Crystal; Symmetry; Functional; Remark; Result
AgCuAl2O4; P-6m2; GGA-PBEsol; doubtful; harmonic mean of the directional hole effective masses 6.615 m_e
Pb3S2BrCl; Cm; DFT-LDA; -; "harmonic mean of the directional hole effective masses 0.449 m_e; largest normal-mode wavenumber at the simulation cell's Brillouin-zone center 243.3 1/cm; mixing enthalpy with respect to C2/m Pb3S2Br2 and C2/m Pb3S2Cl2 0.948 meV/atom"
InB3N4; Cm; r2SCAN meta-GGA; doubtful; harmonic mean of the directional hole effective masses 0.695 m_e
AlB2PAs2; Imm2; TASK; -; harmonic mean of the directional hole effective masses 0.246 m_e
Au2GaBS4; I-4; PBEsol+D3(BJ); -; harmonic mean of the directional hole effective masses 0.658 m_e
ordered In0.2Al0.8Sb; I-4; DFT-LDA; -; harmonic mean of the directional hole effective masses 0.151 m_e
AgTlTe; P4/nmm; GGA-PBEsol; doubtful; harmonic mean of the directional hole effective masses 0.391 m_e
LaPbO2Cl; I4mm; r2SCAN meta-GGA; -; harmonic mean of the directional hole effective masses 1.839 m_e